First-principles data

| crystal | space group | case | theory | remark | result | experiment |
|---|---|---|---|---|---|---|
| L12 CoPt<sub>3</sub> | - | biaxial ε<sub>∥</sub> = +3%, (001) plane | DFT-HSE06 | - | theoretical electronic band gap 0.00 eV | - |
| Cs2 K1 La3 Se6 | No. 12 | - | PET-MAD-S 1.6 (machine-learned potential) | - | volume 35.1 A^3/atom | - |
| beta-Sn | - | - | DFT-PBEsol | - | bulk resistivity at room temperature 10.1 micro-ohm cm | resistivity = 11 μΩ cm (β (white tin), 273 K) |
| ZrTiNi | P4/nmm | - | DFT-HSE06 | - | formation energy from the elements -0.22 eV/atom | - |
| K3 La1 S6 Tb2 | No. 12 | - | CAM-B3LYP | - | theoretical electronic band gap 6.06 eV | - |
| As5 B1 Ga2 In2 | No. 119 | uniaxially strained by +3% along [110] | DFT-r2SCAN | without LO-TO splitting | maximum zone-center phonon frequency (no LO-TO splitting) 533 cm^-1 | - |
| O4 Sr1 Y2 | No. 63 | - | DFT (LDA) | - | m<sub>e</sub>* 0.71 m_0 | - |
| ordered In<sub>0.5</sub>Ga<sub>0.5</sub>P | No. 156 | uniaxially strained by -2.25% along [1-100] | DSH | - | theoretical electronic band gap 1.50 eV | In0.5Ga0.5P (phase not stated): band gap = 1.83 eV (p-type layer in tandem cell) |
| Hf1 S2 Se2 W1 | No. 12 | in the HfTiS<sub>2</sub>Se<sub>2</sub> lattice | rVV10 | - | lowest ω<sub>opt</sub>(Γ) (< 0 if imaginary) 31.81 cm^-1 | - |
| Ag2 As1 P1 Sr2 | No. 187 | at p = 1 GPa | PET-MAD-S 1.6+D3(BJ) (machine-learned potential) | - | volume 23.1 A^3/atom | - |
| Nb1 Sn1 Zn6 | No. 123 | in the NbPd<sub>6</sub>Sn lattice | DFT-HSE06 | - | density of states N(E) averaged over approximately E<sub>F</sub> ± 0.2 eV 0.302 states/eV per atom | - |
| Ag1 Ba2 Li1 P2 | No. 187 | - | DFT (LDA) | - | formation energy from the elements -0.88 eV/atom | - |